Calculated properties

Calculations on adsorbed CCHCHCHCCHCH2CO on Rh(211) with rev-vdW-DF2 (remark: this method missed its lab check) yield a ΔE_f (vs. CH4(g), H2O(g), H2(g)) of 6.88 eV.